DFT results

We ran PBEsol on a thin (110)-oriented layer of Y-Ru-Cu compound Y4RuCu3 (thickness of about 7 Å, with substitution of the outermost Cu by Mn) and found that its calculated VBM–CBM gap is 0.00 eV.